Task: estimate the B3LYP-D4/C-PCM with 12 explicit outer waters result for [SnCl4(OH)2]²⁻(aq) (octahedral, singlet).
Answer: Sn–Cl bond length (avg.) 2.508 Å, ⟨r(Sn–O_OH)⟩ 2.054 Å, no. of H-bonds donated to outer H₂O 2 and number of hydrogen bonds donated to the solute by outer-shell water molecules 7